DFT results

With HSE06-D3(BJ)//r2SCAN+rVV10, we obtain for the reaction SbH* → Sb* + H* (decomposition of an adsorbed fragment; the group's H moves to a surface Ge atom that is bonded to its site) bridging neighbouring atoms of two dimers in one row (Ge and Ge) on 2×1-reconstructed Si(001) surface with its top layer of Ge, otherwise clean (in-plane supercell area of 2.36 nm²) (remark: its k-points omit Γ, so the gap may be too wide) a computed initial band gap E$_g$ of the thin slab with its surface states of 1.03 eV, an E$_{HOMO}$ − E$_{vac}$ of the slab before the reaction step of -5.15 eV, a pre-reaction slab LUMO (vs. vacuum) of -4.12 eV and a computed gap between the highest occupied and lowest unoccupied levels of the thin slab at the transition state (surface states included) of 0.81 eV.

Calculations on a gallium vacancy paired with a silicon dopant on an indium site in CuAu-I ordered In$_{0.5}$Ga$_{0.5}$As (No. 115) (In and Ga in alternate (001) planes (the real alloy is mostly random), charge -2, C1 symmetry, local vibrational mode: the 2nd highest of 3) with RPBE at r2SCAN's lattice yield a harmonic vibrational frequency (64-site supercell, single k-point) of 344 cm^-1.

With r2SCAN meta-GGA, we obtain for a carbon dopant on a silicon site paired with a carbon dopant on a silicon site in beta-trisilicon tetranitride (No. 176) (net magnetization 1 μB (q = -1), 0 μB (q = -2), metastable geometry for q = -1) (remark: one charge is never the lowest (negative U); such values missed their lab check) an effective phonon energy ħΩ in charge state -1, along the -1/-2 configuration coordinate of 49 meV, a lattice relaxation energy in charge state -2, starting from the relaxed structure of charge state -1 of 0.65 eV, a mean number of phonons emitted (Huang–Rhys factor) on relaxing in charge state -2 from the charge -1 geometry of 7.3, an effective phonon energy ħΩ in charge state -2, along the -1/-2 configuration coordinate of 77 meV and a spectral width of the emission at T = 0 K (e⁻ capture, initial q = -1) of 0.65 eV.

Calculations on an Al atom (in AlBr; bonded to Br, and to 3 O of the surface) of the adsorbed product of the step O-H* + O-AlBr2* → (O)2AlBr* + HBr (earlier: AlBr3 monomer binds at O-H and loses Br as HBr) on hydroxylated α-Al$_2$O$_3$(0001) surface with 15.3 bridging OH groups per nm² (at a coverage of 0.73/nm²) with PBEsol ΔSCF on r2SCAN+rVV10 geometries (remark: not checked against measurements; the product may have lower forms) yield a ΔE$_B$(Al 2p3/2) relative to Al bound to 3 Br in AlBr$_3$(g) of -4.34 eV.

With r2SCAN meta-GGA, we obtain for interstitial fluorine in amorphous indium gallium zinc oxide (In:Ga:Zn = 2:2:1) (site-averaged) (remark: a learned potential made the glass; not checked against measurements; a lower hop is often missed; one hop doesn't show how mobile it is) a smallest single-hop migration energy barrier for F at charge -1 of 0.83 eV.

Calculations on MoF on the Si-terminated (110) surface of Mo$_3$Si precovered with 5.9 F/nm² (in-plane cell area 1.35 nm²) with r2SCAN+rVV10//rev-vdW-DF2 (remark: the same calculation in rev-vdW-DF2 missed its lab check on clean surfaces; the layer rearranges into a higher form than its reference, and a lower one may exist) yield an energy of formation from Mo(s), HF(g) and H$_2$(g) of 0.17 eV and a change in adsorption energy relative to the clean surface (positive = weaker binding) of 0.65 eV.

Calculations on a C atom (in C5H8N2; bonded to H, C and N; one of 2 alike) of reacted 1,3-dimethylimidazol-2-ylidene (turned into C5H8N2O (with O from the slab, with no bond to the surface)) on bare Cu2O(111) (coverage 0.81 per nm²) with r2SCAN ΔSCF on r2SCAN+rVV10 geometries (remark: not checked against measurements; another termination may be more stable; the surface is metastable, as it has a lower form; includes a rearrangement of the slab; other products may be lower; less sure, as electrons probably drifted into a level that the hole pulls down) yield a core-level C 1s binding-energy shift (relative to C bonded to H, C and N in gaseous IMe) of 0.47 eV and a final-state (screening) part of the C 1s shift (relative to C bonded to H, C and N in gaseous IMe) of -1.30 eV.

Calculations on a 2-atom Mo cluster on Si(111), with one H on each top Si atom (lowest form found, including any reaction with the surface) with HSE06+D3(BJ)//r2SCAN+rVV10 (remark: the same calculation in r2SCAN+rVV10 missed its lab check; it reacts with the surface, and a lower structure may well be missing) yield an energy gain per atom on clustering of isolated adatoms (positive if clustering is favorable) of 0.55 eV.